Calculated properties

Within DFT (PBEsol), ordered Mg₀.₂₅Cd₀.₅Hg₀.₂₅Te in Cm (uniaxial strain ε = +1.2% along [001]) is found to have a lattice parameter a of 15.13 angstrom, a unit-cell edge length b of 4.563 angstrom, a c of 8.000 angstrom, a theoretical density of 5.861 g/cm^3, an average distance from each atom to its closest neighbor of 2.798 angstrom and a minimum distance from Te to its nearest neighbors of 2.786 angstrom.